Calculated properties

With DFT (LDA), we obtain for the (100) surface of intermetallic Co5Pd2 (space group C2/m) (8.4 Å thick) a work function of 5.02 eV.
With DFT-HSE06, we obtain for a Pt-for-Ga substitution in zinc-blende GaSb (space group F-43m) (1/16 substitution) a calculated gap between filled and empty levels of 0.000 eV.
With SCAN+rVV10, we obtain for the (010) surface of RaSrCdSb2 (space group Cmc21) (9.4 Å film) an ionization energy of 2.53 eV.
With DFT-HSE06, we obtain for a Se-for-S substitution (next to 3 Cu and 1 Ge) in Cu2GeS3 (space group Imm2) (1/15 substitution) a substitution energy of 0.28 eV.